The reaction Hf(acac)3* + F* → Hf vacancy + HfF(acac)3(g) at a top Hf atom (originally bonded to 6 F) on HfOF$_{2}$ (amorphous) (1.39 nm² cell) was studied in rev-vdW-DF2//r2SCAN+rVV10 (remark: not checked against measurements; a state may be metastable; crowded by its periodic images; one site of one small amorphous model), where its desorption energy of the volatile etch product equals 2.85 eV.